Simulation summary

crystal & symmetry & theory & result \\
\hline
In2ScN3 & Cmc21 & DFT (PBEsol) & crystal density 5.827 g/cm³; mean nearest-neighbour (NN) spacing 2.112 Å; unit-cell parameter a 10.58 Å; b 6.102 Å; c lattice constant 5.589 Å; average of the 4 shortest interatomic distances from the Sc site 2.092 Å \\
zinc-blende SiGe & #216 & GFN1-xTB (tight binding) & volume 23.1 Å3/atom \\
YScAl2N4 & R-3m & DFT (LDA) & average electron effective mass 0.31 m0 \\
CaH$_{12}$O$_6$Br$_2$ & #150 & DFT (PBEsol) & ε$_s$ 7.8 \\